- LiBa₂AgH₆ (Fm3̄m): r²SCAN nearest-neighbour bond length d(Li–H) 2.02 Å, nearest-neighbour bond length d(Ag–H) 2.05 Å, nearest-neighbour bond length d(Ba–H) 2.88 Å
- Cs₄PuCl₆ (Cmce): r2SCAN+U ΔEf -2.26 eV/atom
- NiPd₂Sb₄ (C2/m): r²SCAN 400–700 nm absorption cross section per volume of a sphere in water in the small-particle limit 13 μm²/μm³, 700–1350 nm absorption cross section per volume of a sphere in water in the small-particle limit 4.0 μm²/μm³
- FeScIn₂O₆ (R3): r2SCAN+U n(In 5p) per atom summed over filled states 0.7, normalized first moment of the occupied In 5p projected density of states about the VBM -3.11 eV, n(O 2p) per atom summed over filled states 5.0, normalized first moment of the occupied O 2p projected density of states about the VBM -2.14 eV